compound & space group & functional & volume [A^3/atom] \\
\hline
cubic Sr$_2$TiRuO$_6$ & Fm-3m & PET-OMat-S (machine-learned potential) & 12.3 \\